{"formula": "potassium yttrium tetrafluoride", "sg": "R-3m", "xc": "r²SCAN", "remark": "doubtful: it includes the strain energy of another functional's geometry", "ΔHf [eV per atom]": -4.0}
{"formula": "ordered Sc0.75In0.25N", "sg": "P4/mmm", "xc": "GGA-PBEsol", "cell length a [Å]": 3.191, "lattice constant c [Å]": 9.089, "crystallographic density Dx [g/cc]": 5.486, "mean distance to the closest neighbouring atom [Å]": 2.225, "shortest N–neighbor distance in the first coordination shell [Å]": 2.194, "maximum distance from N to its first-shell neighbors [Å]": 2.350}